Calculated properties

| Formula | Symmetry | Functional | Bulk modulus [GPa] |
|---|---|---|---|
| HgReCl₆ | P3̄1c, no. 163 | r2SCAN+rVV10 | 14 |